Calculated properties

crystal, space group, case, method, remark, electron affinity [eV], expt.
BaSnS2 (010) surface, "P21/c, No. 14", 18.0 Å thin film, r2SCAN, -, 1.76, -
MgZnTe2, P3m1, "(11-20) surface, 6.6 Å film", PBEsol, -, 3.40, -
Ga2AlP3 (100) surface, "Imm2, No. 44", 5.8 Å thin film, PBE, -, 4.99, -
r-boron nitride, "R3m, No. 160", "sheet, layer count 3", LDA, doubtful, 1.76, "BN (cubic, F-43m): electron affinity = -0.3 eV"
o-hafnium oxide (100) surface, "Pca21, No. 29", 7.8 Å thin film, RPBE, -, 2.90, HfO2 (phase not stated): electron affinity = 2.5 eV
ordered Hf0.5Zr0.5O2, -, "(001) film, film thickness ca. 8 Å, Miller indices {101} in the underlying tetragonal lattice, Se substitution at the outermost O positions", r2SCAN+rVV10, -, 4.90, -
AlGaO3, R3c, "(11-20) surface, 4.9 Å film", PBE+D4, -, 4.57, -
ordered Ge0.8Si0.2 (100) surface, "C2/m, No. 12", "17.4 Å slab, dangling bonds saturated with H", PBE, -, 3.89, -
Hf2ZrTiS8, -, sheet, SCAN, -, 5.48, -
rhombohedral cesium germanium bromide (11-20) surface, -, 4.0 Å thin film, PBE0@PBE, -, 2.14, -
barium carbonate (100) surface, "C2/m, No. 12", 10.1 Å thin film, PBE, -, 1.37, -
Ga3AsSb2 (010) surface, "Imm2, No. 44", 6.4 Å thin film, PBEsol+D3(BJ), -, 4.56, -
CdBiO2Cl, -, "neutral cadmium-site vacancy (VCd) in a sheet, periodic cell with 20 atoms", SCAN, -, 6.03, -
ordered Sn0.5Ge0.5O2 (010) surface, "Cmmm, No. 65", 6.6 Å thin film, RPBE, -, 6.10, -
tetragonal tungsten trioxide (100) surface, "P4/ncc, No. 130", 10.7 Å thin film, PBE, -, 7.18, WO3 (P21/c): electron affinity = 6.4 eV
Zn5Se4Te, I-4m2, "(100) surface, 8.3 Å film", PBE, -, 3.84, -
ordered InAs0.5Sb0.5 (11-20) surface, "P3m1, No. 156", 4.4 Å thin film, MS2, -, 3.65, -
MnZnBr4, "P2/m, No. 10", "sheet, 1 monolayer", rev-vdW-DF2, -, 4.75, -
GeBi2Te4, "R3m, No. 160", "sheet, 1 monolayer", rev-vdW-DF2, doubtful, 4.43, -
Sn2GeSeTe2 (010) surface, "P21/m, No. 11", 6.5 Å thin film, HSE06@PBE, -, 3.90, -
BiSbS3, "C2/m, No. 12", "sheet, 1 monolayer", PBE+D3, -, 4.76, -
α-lead(II) oxide, -, "sheet, layer count 4", r2SCAN, -, 2.42, -
lonsdaleite (carbon), "P63/mmc, No. 194", "(10-10)-oriented surface, 10.8 Å slab, dangling bonds saturated with H", HSEsol, -, 0.84, -
antifluorite potassium selenide (111) surface, -, 8.6 Å thin film, PBE, -, 1.25, -